Calculated properties

[r²SCAN] Hf4CN3 (I4/mmm, No. 139): transport spin polarization (negative if minority spins dominate) = 0.00 %, smallest principal value of the plasma frequency tensor = 4.89 eV, maximum plasma frequency over all directions = 7.99 eV, product of bulk resistivity and electron mean free path = 10.0 10⁻¹⁶ Ω m², (ρλ)_min (best transport axis) = 8.1 10⁻¹⁶ Ω m², ρ × λ (worst-case axis) = 19.4 10⁻¹⁶ Ω m²
[r²SCAN] Sc3RuN(110) surface (Pm-3m, No. 221) (remark: perhaps lowered by a distortion): surface energy per unit area = 1.82 J/m²
[r2SCAN+rVV10] Ir2GaAl (Fm-3m, No. 225): bulk modulus B = 258 GPa
[HSE06] SiPS (Pbam): theoretical Eg = 1.91 eV
[r2SCAN+D4] antifluorite cuprous telluride: mean atomic volume = 18.8 Å³ per atom
[r²SCAN] HgBe4I10 (I-4, No. 82): r2SCAN electronic dielectric constant = 2.87
[r²SCAN] Li3La3Bi4(211) surface (I-43d, No. 220): surface energy per unit area = 0.51 J/m²
[r2SCAN+rVV10, from the optical spectrum] Li7MgCu4Ge3Si (P-43m, No. 215): free-carrier plasma energy = 6.06 eV
[Boltzmann equation in r2SCAN] TlTaO2F2 (P21/c), temperature: 300: mean relative phonon linewidth at 300 K (r2SCAN) = 11.3 %
[r2SCAN+U] Na2PbNiO4 (P4_122, No. 91): E_f = -1.46 eV/atom
[Meep, on r2SCAN+U with the gap of HSE06] FeRh15O24 (P1, No. 1), gap: HSE06, wavelength: 365, period: 100, width: 30, height: 150: wire-grid extinction ratio (ER) at λ = 365 nm = 41.1 dB, TM transmittance of the wire-grid polarizer at 365 nm = 58 %
[r²SCAN] Ba2Nb3O9 (P-3m1, No. 164): density = 5.89 g/cm^3, E_compound − E_competing phases = 22 meV atom⁻¹, crystal binding energy relative to isolated atoms = 6.60 eV/atom, DOS at the Fermi level = 0.18 per eV per atom